Computed values

| Compound | Symmetry | Case | Functional | Remark | Result |
|---|---|---|---|---|---|
| clean a-InGaZnO4 slab | - | surface O atom (bonded to Ga and In, and to Al of the adsorbate; 0.1 Å below the adsorbate-free surface's top heavy atom) beside intact adsorbed AlMe3, 0.86 nm⁻² coverage | HSE06 ΔSCF on r2SCAN+rVV10 geometries | its lab check passed, but had no case like this; one small patch, and a learned potential made the glass; at best metastable, as a reacted form is lower | O 1s XPS binding energy referred to the vacuum level of the surface before adsorption and calibrated to a single measured peak 536.55 eV; O 1s core-level shift with respect to the substrate line 0.50 eV |
| monoclinic HfO2 | P21/c | Re_Hf, overall spin moment 0 μB when the defect charge is +3, 1 μB when it is +2 | HISS | this method missed its lab check | (+3/+2) charge transition level above the VBM 1.42 eV; (+3/+2) charge transition level below the CBM 5.15 eV |
| clean Ru(0001) surface | - | N atom (bonded to N) of intact adsorbed N2, 0.99 nm⁻² coverage | r2SCAN ΔSCF on r2SCAN+rVV10 geometries | not checked against measurements | N 1s binding energy shift relative to N bonded to N in gas-phase N2, after adding the work function of the adsorbate-free surface -6.17 eV; initial-state part of the N 1s XPS chemical shift relative to nitrogen bonded to one neighboring nitrogen in N2 vapor (work function of the surface before adsorption added) -0.02 eV; final-state relaxation contribution to the N 1s chemical shift referenced to N bonded to N in the free N2 molecule with the pre-adsorption surface work function added -6.15 eV |
| OH-terminated amorphous SiO2 (4.1 OH nm⁻²) | - | reaction O-[C4H12NSi]* + WCl5 → O-WCl4* + [C4H12NSi]Cl at a full inhibitor layer of bis(dimethylamino)dimethylsilane (bound by SiMe2(NMe2)2 + H* → SiC4H12N* + C2H7N; 2.1 per nm²), supercell area 1.45 nm², p_gas = 10 Pa | transition-state theory on HSE06-D3(BJ)//r2SCAN+rVV10 | not checked against measurements; one patch of a glass that a learned potential made; the slab has a lower form; with estimated vibrations | log10 k_fwd (k_fwd in s⁻¹, adsorbed reactant) at 400 °C -9.7 |
| InMe2Cl adsorbed on hydroxylated α-Al2O3(0001), with 15.3 bridging OH per nm² | - | undissociated, 0.73 molecules/nm² | RPBE-D3//r2SCAN+rVV10 | not checked against measurements; counts from the monomer, though the vapour can be largely dimers | E_ads (negative for stable adsorption) -1.43 eV |
| clean Mo(110) surface | - | surface Mo atom (bonded to 10 Mo, and to Si of the adsorbate; level with the adsorbate-free surface's top heavy atom; one of 2 alike) beside reacted SiCl4 (split into ClSi (on Mo) and 3 × Cl (on Mo)), 0.89 nm⁻² coverage | r2SCAN on r2SCAN+rVV10 geometries | other products may be lower | Bader charge on Mo in the ground state 0.03 e; net Bader charge of the core-ionized molybdenum atom, core-hole charge included -0.45 e |
| clean germanium (001) surface with a 2×1 reconstruction | - | reaction H2O(g) → OH* + H* (dissociative adsorption) at neighbouring atoms of two dimers in one row (bare Ge and bare Ge), 2.56 nm² supercell | r2SCAN+rVV10 | - | O–Ge distance for the bond formed in the reaction, in the product 1.81 Å; H–Ge distance for the bond formed in the reaction, in the product 1.54 Å |